DFT results

SrMg2YAu4 (space group R-3m), neutral Mg vacancy, 32-atom cell
functional: DFT (r2SCAN)
average outward breathing displacement of the defect's nearest neighbours: -0.018 Å

Nb<sub>15</sub>Ti (space group Pm-3m), V<sub>Nb</sub> (q = 0) (site 3 of 4), cell size N<sub>atoms</sub> = 32
functional: DFT (r2SCAN)
average outward breathing displacement of the defect's nearest neighbours: -0.184 Å
maximum change in position of a host atom: 0.249 Å

MgZn5S5Te (space group P3m1), neutral S-on-Te antisite, 48-atom cell
functional: hybrid DFT (HSE06)
average outward breathing displacement of the defect's nearest neighbours: -0.213 Å
maximum change in position of a host atom: 0.313 Å

B<sub>2</sub>Ni<sub>7</sub>Sc<sub>3</sub> (space group C2/m), V<sub>Sc</sub> (q = 0) (16-fold site), cell size N<sub>atoms</sub> = 36
functional: DFT (r2SCAN)
average outward breathing displacement of the defect's nearest neighbours: -0.054 Å
maximum change in position of a host atom: 0.566 Å

Al<sub>2</sub>Mg<sub>6</sub>Sr (space group P4/mmm), V<sub>Mg</sub> (q = 0) (site 2 of 3), cell size N<sub>atoms</sub> = 72
functional: DFT (r2SCAN)
average outward breathing displacement of the defect's nearest neighbours: -0.006 Å
maximum change in position of a host atom: 0.059 Å

HfIrRhSn (space group I-4m2), V<sub>Hf</sub> (q = 0), cell size N<sub>atoms</sub> = 32
functional: DFT (r2SCAN)
average outward breathing displacement of the defect's nearest neighbours: -0.020 Å
maximum change in position of a host atom: 0.223 Å

GeLa<sub>6</sub>P<sub>2</sub>Te<sub>3</sub> (space group P-1), V<sub>Te</sub> (q = 0) (site 1 of 2), cell size N<sub>atoms</sub> = 36
functional: DFT (r2SCAN)
average outward breathing displacement of the defect's nearest neighbours: 0.003 Å
maximum change in position of a host atom: 0.051 Å

In7NP6 (space group Imm2), neutral P vacancy (site 2 of 3), 28-atom cell
functional: DFT (r2SCAN)
average outward breathing displacement of the defect's nearest neighbours: -0.149 Å
maximum change in position of a host atom: 0.539 Å

C<sub>4</sub>N<sub>4</sub>TaZr<sub>7</sub> (space group Pm), V<sub>C</sub> (q = 0) (site 3 of 4), cell size N<sub>atoms</sub> = 32
functional: DFT (r2SCAN)
average outward breathing displacement of the defect's nearest neighbours: 0.070 Å
maximum change in position of a host atom: 0.137 Å

SnClBr (space group Pnma), neutral Sn vacancy, 24-atom cell
functional: r2SCAN+rVV10
average outward breathing displacement of the defect's nearest neighbours: 0.004 Å
maximum change in position of a host atom: 0.873 Å

Ni4Ag3In3 (space group P-3m1), neutral Ag vacancy (11-fold site), 30-atom cell
functional: DFT (r2SCAN)
average outward breathing displacement of the defect's nearest neighbours: -0.052 Å
maximum change in position of a host atom: 0.154 Å

Ca2TaPt3Si4 (space group P-4m2), neutral Si vacancy (site 2 of 3), 40-atom cell
functional: DFT (r2SCAN)
average outward breathing displacement of the defect's nearest neighbours: 0.062 Å
maximum change in position of a host atom: 0.069 Å

CdCl<sub>6</sub>InTi (space group P312), V<sub>Cl</sub> (q = 0), cell size N<sub>atoms</sub> = 27
functional: DFT (r2SCAN)
average outward breathing displacement of the defect's nearest neighbours: 0.409 Å
maximum change in position of a host atom: 0.462 Å

CePbRh (space group P-62m), V<sub>Rh</sub> (q = 0) (next to 6 Ce and 3 Pb), cell size N<sub>atoms</sub> = 27
functional: DFT (PBEsol)
average outward breathing displacement of the defect's nearest neighbours: 0.011 Å
maximum change in position of a host atom: 0.143 Å

Al<sub>4</sub>Co<sub>2</sub>TaTi (space group P4mm), Ti<sub>Ta</sub> (q = 0), cell size N<sub>atoms</sub> = 32
functional: DFT (r2SCAN)
average outward breathing displacement of the defect's nearest neighbours: -0.004 Å
maximum change in position of a host atom: 0.017 Å

Mg<sub>4</sub>Pd<sub>2</sub>Sr (space group P4<sub>2</sub>/mnm), V<sub>Pd</sub> (q = 0), cell size N<sub>atoms</sub> = 28
functional: DFT (r2SCAN)
average outward breathing displacement of the defect's nearest neighbours: 0.064 Å
maximum change in position of a host atom: 0.152 Å

CdMg<sub>3</sub>S<sub>6</sub>Zn<sub>2</sub> (space group R3m), V<sub>Zn</sub> (q = 0) (site 2 of 2), cell size N<sub>atoms</sub> = 48
functional: DFT (r2SCAN)
average outward breathing displacement of the defect's nearest neighbours: 0.111 Å
maximum change in position of a host atom: 0.272 Å

ordered Mg<sub>0.25</sub>Cd<sub>0.5</sub>Hg<sub>0.25</sub>S (space group Pm), Mg<sub>Cd</sub> (q = 0) (site 1 of 2), cell size N<sub>atoms</sub> = 32
functional: DFT (r2SCAN)
average outward breathing displacement of the defect's nearest neighbours: -0.081 Å
maximum change in position of a host atom: 0.087 Å

AlFeSi (space group I4mm), Fe<sub>Si</sub> (q = 0), cell size N<sub>atoms</sub> = 27
functional: DFT (r2SCAN)
average outward breathing displacement of the defect's nearest neighbours: -0.003 Å
maximum change in position of a host atom: 0.133 Å

B<sub>2</sub>K<sub>2</sub>S<sub>7</sub> (space group P-1), V<sub>K</sub> (q = 0), cell size N<sub>atoms</sub> = 44
functional: DFT (r2SCAN)
average outward breathing displacement of the defect's nearest neighbours: -0.010 Å
maximum change in position of a host atom: 0.096 Å

Ga<sub>3</sub>Pt<sub>4</sub>SnSr<sub>2</sub> (space group P-4m2), Sn<sub>Pt</sub> (q = 0) (site 3 of 3), cell size N<sub>atoms</sub> = 30
functional: DFT (r2SCAN)
average outward breathing displacement of the defect's nearest neighbours: 0.166 Å
maximum change in position of a host atom: 0.450 Å

AgAl<sub>4</sub>Co<sub>2</sub> (space group R-3m), V<sub>Ag</sub> (q = 0), cell size N<sub>atoms</sub> = 28
functional: DFT (r2SCAN)
average outward breathing displacement of the defect's nearest neighbours: -0.004 Å
maximum change in position of a host atom: 0.087 Å

Br<sub>3</sub>KSr (space group R-3), V<sub>Br</sub> (q = 0), cell size N<sub>atoms</sub> = 30
functional: hybrid DFT (HSE06)
average outward breathing displacement of the defect's nearest neighbours: -0.077 Å
maximum change in position of a host atom: 0.201 Å

Al<sub>3</sub>Zn<sub>4</sub> (space group P6<sub>3</sub>/m), Zn<sub>Al</sub> (q = 0), cell size N<sub>atoms</sub> = 28
functional: DFT (r2SCAN)
average outward breathing displacement of the defect's nearest neighbours: -0.010 Å
maximum change in position of a host atom: 0.035 Å

GaMgPt<sub>2</sub> (space group P6<sub>3</sub>/mmc), V<sub>Mg</sub> (q = 0), cell size N<sub>atoms</sub> = 32
functional: DFT (r2SCAN)
average outward breathing displacement of the defect's nearest neighbours: -0.023 Å
maximum change in position of a host atom: 0.051 Å

PdAu2Cu4Sn5 (space group P3m1), neutral Pd-on-Sn antisite (site 5 of 5), 36-atom cell
functional: DFT (r2SCAN)
average outward breathing displacement of the defect's nearest neighbours: -0.040 Å
maximum change in position of a host atom: 0.167 Å

LaCoIn5 (space group P4/mmm), neutral In-on-Co antisite, 28-atom cell
functional: DFT (r2SCAN)
average outward breathing displacement of the defect's nearest neighbours: 0.197 Å
maximum change in position of a host atom: 0.202 Å

ordered Ta<sub>0.75</sub>Nb<sub>0.25</sub> (space group P4/mmm), V<sub>Ta</sub> (q = 0) (next to 4 Nb and 4 Ta), cell size N<sub>atoms</sub> = 32
functional: DFT (r2SCAN)
average outward breathing displacement of the defect's nearest neighbours: -0.169 Å
maximum change in position of a host atom: 0.188 Å

B5N2PAs2 (space group Cm), neutral N vacancy (site 1 of 2), 30-atom cell
functional: DFT (r2SCAN)
average outward breathing displacement of the defect's nearest neighbours: 0.265 Å
maximum change in position of a host atom: 0.522 Å

Cd5ZnSe6 (space group P3m1), neutral Se vacancy (site 5 of 6), 36-atom cell
functional: DFT (r2SCAN)
average outward breathing displacement of the defect's nearest neighbours: -0.367 Å
maximum change in position of a host atom: 0.589 Å

Pd<sub>12</sub>VY<sub>3</sub> (space group P4/mmm), Y<sub>Pd</sub> (q = 0) (site 2 of 5), cell size N<sub>atoms</sub> = 32
functional: DFT (r2SCAN)
average outward breathing displacement of the defect's nearest neighbours: 0.069 Å
maximum change in position of a host atom: 0.119 Å

Y8Ge5Sn (space group I-4), neutral Ge vacancy (site 1 of 2), 28-atom cell
functional: DFT (r2SCAN)
average outward breathing displacement of the defect's nearest neighbours: 0.039 Å
maximum change in position of a host atom: 0.137 Å